First-principles data

bare Ir(111) slab, O atom (in C4CrO4; bonded to C; O-C 1.17 Å) of reacted Cr(CO)6 (split into C4CrO4 (on Ir) and 2 × CO (on Ir)), adsorption density 0.98 nm⁻²; RPBE ΔSCF on r2SCAN+rVV10 geometries (remark: its lab check passed, but had no case like this; other products may be lower); Fermi-referenced O 1s XPS binding energy calibrated to a single measured peak: 530.75 eV
α-cristobalite SiO2(101) surface with 4.9 single silanol groups per nm², O atom (in C4H10AlO4; bonded to C and O; accepting an H bond from O) of the adsorbed product of the step O-AlMe(OiPr)* + O3 → O-Al(OiPr)(OOOMe)* (earlier: AlMe2(OiPr) monomer binds at O-H and loses Me as CH4), adsorption density 0.61 nm⁻²; PBEsol ΔSCF on r2SCAN+rVV10 geometries (remark: its lab check passed, but had no case like this; the product may have lower forms; less sure, as electrons probably drifted into a level that the hole pulls down); O 1s core ionization energy (relative to the vacuum level of the surface with no adsorbate, calibrated using one experimental peak): 539.70 eV; O 1s core-level shift with respect to the substrate line: 1.76 eV
Mo(110), with half a layer of O in threefold hollows (2×1), surface O atom (bonded to 3 Mo, and to Zr of the adsorbate; 0.1 Å above the adsorbate-free surface's top heavy atom; one of 2 alike) beside intact adsorbed Zr(NMe2)4, coverage 0.89 per nm²; PBEsol ΔSCF on r2SCAN+rVV10 geometries (remark: its lab check passed, but had no case like this; partly dissociated, with a bond stretched by over 18%); Fermi-referenced O 1s XPS binding energy calibrated to a single measured peak: 530.95 eV
amorphous HfO2 sandwiched between two W(110) electrodes, mean line of the regular O atoms 3 to 5.5 Å from the metal in the amorphous HfO2 in a stack; PBEsol ΔSCF on r2SCAN geometries (remark: one small model of the interface; the stack has a lower, rebuilt form; the oxide's binding energies are probably too high); XPS binding energy of O 1s with respect to the Fermi level, calibrated to a single experimental line: 530.87 eV